Within r²SCAN+rVV10 and r²SCAN, tetragonal AgIn4GaSe8 in P-42m, tetragonal is found to have a C11 of 50.6 GPa, a C12 of 31.7 GPa, a C13 of 25.9 GPa, a C33 of 41.4 GPa, a C44 of 18.7 GPa and a C66 of 26.7 GPa.
Within r²SCAN and HSE06, ZnNiCr4S8 in F-43m is found to have a C11 of 112 GPa, a C12 of 83.0 GPa and a C44 of 44.3 GPa.
monoclinic B4C in Cm, monoclinic was studied in r²SCAN, where its C46 equals 36.2 GPa.
MgInAlTe4 in I-4 was studied in r²SCAN+rVV10 and r²SCAN, where its C11 equals 42.4 GPa, its C12 equals 22.7 GPa, its C13 equals 23.8 GPa, its C33 equals 43.5 GPa, its C44 equals 22.8 GPa and its C66 equals 22.5 GPa.
wurtzite-kesterite Ag2ZnSiS4 was studied in r²SCAN, where its C44 equals 18.0 GPa, its C55 equals 20.9 GPa, its C66 equals 17.3 GPa, its C15 equals 1.2 GPa, its C25 equals 0.2 GPa and its C35 equals 1.7 GPa.
Within r²SCAN, Ag2HgGeS4 in I-42m is found to have a C11 of 73.2 GPa, a C12 of 54.9 GPa, a C13 of 53.9 GPa, a C33 of 77.0 GPa, a C44 of 19.8 GPa and a C66 of 25.8 GPa.
orthorhombic Nd2WO6 in P212121, orthorhombic was studied in r²SCAN, where its C11 equals 214 GPa, its C12 equals 95.6 GPa, its C13 equals 107 GPa, its C22 equals 207 GPa, its C23 equals 87.2 GPa and its C33 equals 201 GPa.
Within r²SCAN, CdBeO2 in I-42d is found to have a C11 of 262 GPa, a C12 of 126 GPa, a C13 of 134 GPa, a C33 of 148 GPa, a C44 of 94.4 GPa and a C66 of 67.4 GPa.
orthorhombic Li2ZnGeO4 in Pmn21, orthorhombic was studied in r²SCAN, where its C11 equals 211 GPa, its C12 equals 68.6 GPa, its C13 equals 59.9 GPa, its C22 equals 142 GPa, its C23 equals 51.9 GPa and its C33 equals 163 GPa.
orthorhombic Li2CdGeS4 in Pmn21, orthorhombic was studied in r²SCAN, where its C11 equals 82.6 GPa, its C12 equals 31.6 GPa, its C13 equals 27.0 GPa, its C22 equals 58.4 GPa, its C23 equals 25.1 GPa and its C33 equals 77.5 GPa.
Within r²SCAN, cristobalite-type BAsO4 is found to have a C11 of 126 GPa, a C12 of -14.6 GPa, a C13 of 50.2 GPa, a C33 of 124 GPa, a C44 of 56.1 GPa and a C66 of 41.6 GPa.
Within r²SCAN, hexagonal Al(IO3)3 in P63, hexagonal is found to have a C11 of 92.0 GPa, a C12 of 20.4 GPa, a C13 of 30.9 GPa, a C33 of 38.5 GPa and a C44 of 27.5 GPa.
Within r²SCAN+U and HSE06, orthorhombic BaNiF4 in Cmc21, orthorhombic is found to have a C11 of 152 GPa, a C12 of 39.3 GPa, a C13 of 64.6 GPa, a C22 of 80.7 GPa, a C23 of 34.3 GPa and a C33 of 96.3 GPa.
BaNiF5 in P212121 was studied in r²SCAN+U and HSE06, where its C44 equals 31.0 GPa, its C55 equals 21.2 GPa and its C66 equals 37.6 GPa.
Within r²SCAN, Al4B6O15 in R3 is found to have a C11 of 165 GPa, a C12 of 49.2 GPa, a C13 of 69.1 GPa, a C33 of 406 GPa, a C44 of 96.1 GPa and a C14 of -14.8 GPa.
Within r²SCAN, B2O3-II is found to have a C44 of 186 GPa, a C55 of 137 GPa and a C66 of 147 GPa.
Within r²SCAN, Ga2TiO5 in P21 is found to have a C44 of 106 GPa, a C55 of 63.1 GPa, a C66 of 75.8 GPa, a C15 of 7.4 GPa, a C25 of -18.8 GPa and a C35 of -3.5 GPa.
Within r²SCAN+rVV10 and r²SCAN, AgAlP2Se6 in C2 is found to have a C46 of -1.2 GPa.
Within r²SCAN, monoclinic Pb2ZrTiO6 in Cm, monoclinic is found to have a C11 of 146 GPa, a C12 of 55.6 GPa, a C13 of 99.5 GPa, a C22 of 228 GPa, a C23 of 96.1 GPa and a C33 of 216 GPa.
Within r²SCAN+U and HSE06, orthorhombic MgW2O6 in Pmn21, orthorhombic is found to have a C11 of 395 GPa, a C12 of 48.7 GPa, a C13 of 53.1 GPa, a C22 of 222 GPa, a C23 of 119 GPa and a C33 of 224 GPa.
monoclinic Cu2VO3(PO4) in Cm, monoclinic was studied in r²SCAN and HSE06, where its C11 equals 56.2 GPa, its C12 equals 29.9 GPa, its C13 equals 53.1 GPa, its C22 equals 212 GPa, its C23 equals 93.0 GPa and its C33 equals 167 GPa.
tetragonal La5GaTe8 in I-4, tetragonal was studied in r²SCAN+rVV10 and r²SCAN, where its C16 equals 1.9 GPa.
Within r²SCAN+U and HSE06, monoclinic CaVSi2O7 in C2, monoclinic is found to have a C46 of 17.1 GPa.
cubic BiIrSe in P213, cubic was studied in r²SCAN, where its C11 equals 254 GPa, its C12 equals 66.3 GPa and its C44 equals 66.5 GPa.
Within r²SCAN, orthorhombic CaMg2CrN4 in Pmn21, orthorhombic is found to have a C44 of 46.1 GPa, a C55 of 72.5 GPa and a C66 of 65.4 GPa.
Within r²SCAN, orthorhombic Na2SbF5 in P212121, orthorhombic is found to have a C44 of 10.0 GPa, a C55 of 13.4 GPa and a C66 of 15.1 GPa.
Within r²SCAN, MgCdS2 in P-4m2 is found to have a C11 of 92.5 GPa, a C12 of 35.9 GPa, a C13 of 53.1 GPa, a C33 of 71.9 GPa, a C44 of 28.1 GPa and a C66 of 10.8 GPa.
Within r²SCAN, monoclinic Ca4YO(BO3)3 in Cm, monoclinic is found to have a C44 of 28.3 GPa, a C55 of 47.0 GPa, a C66 of 56.0 GPa, a C15 of 5.1 GPa, a C25 of 0.6 GPa and a C35 of 4.3 GPa.
orthorhombic Ba2Sc2O5 in Ima2, orthorhombic was studied in r²SCAN, where its C44 equals 48.0 GPa, its C55 equals 56.8 GPa and its C66 equals 56.3 GPa.
TeSe5 in C2 was studied in r²SCAN+rVV10 and r²SCAN, where its C11 equals 22.9 GPa, its C12 equals 9.4 GPa, its C13 equals 22.8 GPa, its C22 equals 25.2 GPa, its C23 equals 21.5 GPa and its C33 equals 84.4 GPa.
Within r²SCAN+rVV10 and r²SCAN, Ga3AlSb4 in P-43m is found to have a C11 of 88.2 GPa, a C12 of 40.5 GPa and a C44 of 43.2 GPa.
Within r²SCAN, orthorhombic BiCd2O2(AsO4) in Cmc21, orthorhombic is found to have a C11 of 145 GPa, a C12 of 29.5 GPa, a C13 of 68.2 GPa, a C22 of 69.9 GPa, a C23 of 52.3 GPa and a C33 of 192 GPa.